Simulation summary

ZrTiNb2Si2 in P4mm was studied in PBEsol, where its density of states within about 0.2 eV of the Fermi energy equals 0.498 states/eV per atom, its elastic stiffness c11 equals 190.2 GPa, its elastic stiffness c12 equals 198.7 GPa, its elastic stiffness c13 equals 79.35 GPa, its elastic stiffness c33 equals 344.9 GPa and its elastic stiffness c44 equals 80.84 GPa.
Within PET-OMat-S (machine-learned potential), Ti3Co in Immm is found to have an atomic volume of 14.9 Å^3/atom.
Sc2VMoGa2 in P-4m2 was studied in PBEsol, where its min. optical phonon freq. at Γ (imag. as negative) equals 107.8 cm-1.
Within SevenNet-0 (machine-learned potential), In4BSb5 in R3m is found to have an elastic stiffness c44 of 10.12 GPa, a Poisson's ratio (Hill) of 0.387, an estimated Vickers hardness (empirical correlation) of 1.337 GPa, an aggregate compressional wave velocity VP of 2.955 km/s, a S-wave velocity of the polycrystalline material of 1.270 km/s and a Debye temperature from elastic constants of 133.7 K.
Within mBEEF, CsTlSnCl5Br in Imm2 is found to have an electron effective mass of 0.61 m_e.
Within PBEsol, TiCoAl2 in P4/mmm (remark: without LO-TO splitting) is found to have a highest Γ-point phonon frequency of 411 cm-1.
CsCl-type CoZr was studied in PBEsol (remark: not the ground state), where its density of states within about 0.2 eV of the Fermi energy equals 1.165 states/eV per atom, its mean Fermi velocity ⟨vF⟩ equals 3.849 10⁵ m/s, its degree of spin polarisation around EF equals -11.11 % and its largest single-site spin moment (m_max) equals 0.477 μ_B.
Nb2W3Mo4 in P-3m1 (+0.5% (0001) biaxial strain) was studied in PBEsol (remark: without LO-TO splitting), where its highest Γ-point phonon frequency equals 251 cm-1.
B2PAs in P-4m2 (-0.75% (100) biaxial strain) was studied in PBEsol, where its min. optical phonon freq. at Γ (imag. as negative) equals 244.9 cm-1.
Within optPBE-vdW, NaRuO3 in P2_1/m is found to have a density of states within about 0.2 eV of the Fermi energy of 0.530 states/eV per atom, a degree of spin polarisation around EF of 69.38 % and a largest single-site spin moment (m_max) of 0.597 μ_B.
Within HSE06, AuGeAs2 in C2/m ((010) in-plane biaxial strain of +1.5%, no out-of-plane cell relaxation) is found to have a theoretical bandgap energy of 0.00 eV.
Cd2Zn2SeTe3 in P-4m2 was studied in PBEsol, where its atomic volume equals 29.4 Å^3/atom.